Calculated properties

compound  space group  functional  remark  result
CaZnSn  P6$_3$/mmc  HSE06+SOC  -  thermoelectric power of the undoped crystal at 300 K -34 μV/K; thermoelectric power of the undoped crystal at 600 K -55 μV/K; thermoelectric power of the undoped crystal at 900 K -63 μV/K
Sr$_2$VN$_3$  C2/c  r2SCAN+SOC  -  thermoelectric power of the undoped crystal at 900 K -359 μV/K
Cu2ZnSnTe3Se  Cm  r2SCAN+SOC  The undoped crystal's own electrons and holes change the coefficient by 10 μV/K or more up to 10²⁰ per cm³ at 300 K, up to 10²⁰ at 600 K and up to 10²⁰ at 900 K, and the second set's often at heavier doping and lower temperature too. Those values, of which some even have their sign reversed, hang on the overlap, and on giving electrons and holes the same relaxation time. r2SCAN can close a real gap. HSE06 gives these bands a gap of 0.27 eV  thermoelectric power of the undoped crystal at 300 K 5 μV/K; thermoelectric power of the undoped crystal at 600 K -7 μV/K; thermoelectric power of the undoped crystal at 900 K -11 μV/K
ZnSiAsP  I2$_1$2$_1$2$_1$  HSE06+SOC  -  thermoelectric power of the undoped crystal at 900 K -86 μV/K